{"compound": "Cl adatom on Rh(111) already carrying 7.9 CO species/nm²", "system": "cell cross-section 1.01 nm^2", "method": "rev-vdW-DF2", "shortest bond from adsorbate Cl to surface Rh [Å]": 2.42}